DFT results

When MgSnY (Pnma, #62) is calculated with DFT (r2SCAN), the shortest Mg–Sn distance is 2.89 angstrom and the shortest Y–Sn distance is 3.18 angstrom.
We ran DFT (r2SCAN) on Al3Ca4Pd (Pmm2, #25) and found that its shortest Pd–Al distance is 2.52 angstrom, its first-neighbor distance r(Al–Al) is 2.68 angstrom, its shortest Ca–Pd distance is 3.03 angstrom and its shortest Ca–Al distance is 3.10 angstrom.
When Cu2GaMnSe4 (I-4, #82) is calculated with DFT (r2SCAN), the elastic constant C11 is 79.3 GPa, the elastic constant C12 is 57.8 GPa, the elastic constant C13 is 56.8 GPa, the elastic constant C33 is 85.8 GPa, the elastic constant C44 is 27.8 GPa and the elastic constant C66 is 29.2 GPa.
We ran DFT (r2SCAN) on BBa2Ir2Sn2 (C2/m, #12) and found that its Sn 5p orbital occupancy per atom is 3.1, its Sn 5p-band center vs. E_F (occupied states) is -2.56 eV, its B 2p orbital occupancy per atom is 2.5 and its B 2p-band center vs. E_F (occupied states) is -3.33 eV.
We ran DFT (r2SCAN) on Sr2Cu3As4 (P-4m2) and found that its ΔE_f is -0.65 eV per atom.
We ran DFT (r2SCAN) on NiPd3 (I4/mmm) and found that its calculated E_gap is 0.00 eV.
We ran DFT (r2SCAN) on Co2CuGe2 (Pmma, #51) and found that its mean Bader atomic volume of cobalt is 10.9 Å³, its mean Bader atomic volume of copper is 11.6 Å³ and its mean Bader atomic volume of germanium is 14.7 Å³.
When FeTaTe4 (C2/m, #12) is calculated with r²SCAN+rVV10, the Fe 3d contribution to N(E_F) in states per eV per Fe atom is 0.27, the Ta 5d contribution to N(E_F) in states per eV per Ta atom is 0.36, the Te 5s contribution to N(E_F) in states per eV per Te atom is 0.007 and the Te 5p contribution to N(E_F) in states per eV per Te atom is 0.18.
We ran DFT (r2SCAN) on PtSrZn2 (R-3m, #166) and found that its Drude plasma energy ħΩ_p is 5.36 eV, its rms Fermi velocity ⟨v_F²⟩^(1/2) is 7.35 ×10⁵ m/s, its ρ_0λ product is 14.1 ×10⁻¹⁶ Ω m², its min. plasma freq. is 2.63 eV, its ħω_p (max) is 6.30 eV and its ρ_0λ along the best axis is 10.7 ×10⁻¹⁶ Ω m².
When Ga2Pt2Y (I4/mmm, #139) is calculated with DFT (r2SCAN), the CIE L* is 82, the a* is 6, the CIELAB b* is 27 and the C*_ab is 27.
When Au2BiP2 (Cmcm, #63) is calculated with DFT (r2SCAN), the interband imaginary permittivity ε″ at 3 eV is 9.5 and the interband imaginary permittivity ε″ at 5 eV is 9.8.
We ran DFT (r2SCAN) on Nb3Ta2W2 (C2/m, #12) and found that its first-neighbor distance r(W–W) is 2.75 angstrom, its shortest Nb–W distance is 2.79 angstrom and its shortest Ta–W distance is 2.79 angstrom.
We ran DFT (r2SCAN) on BaPd5Ga2 (Immm) and found that its CIE L* is 80, its a* is 2, its CIELAB b* is -2 and its C*_ab is 3.
We ran DFT (r2SCAN) on Ag4AlCa (Cmmm, #65) and found that its interband imaginary permittivity ε″ at 0.5 eV is 51, its interband imaginary permittivity ε″ at 0.75 eV is 27, its interband imaginary permittivity ε″ at 1 eV is 20, its interband imaginary permittivity ε″ at 1.25 eV is 13, its interband imaginary permittivity ε″ at 1.5 eV is 12 and its interband imaginary permittivity ε″ at 2 eV is 7.5.
When Ag2In2Sr (Pnma, #62) is calculated with DFT (r2SCAN), the calculated E_gap is 0.00 eV.
When CuRhTe4 (P2/m, #10) is calculated with r²SCAN+rVV10, the shear elastic modulus is 28.7 GPa, the E-modulus is 70.1 GPa, the Poisson's ratio is 0.22, the crystallographic density D_x is 7.54 g/cm³, the bulk modulus B is 38.6 GPa and the universal anisotropy is 0.67.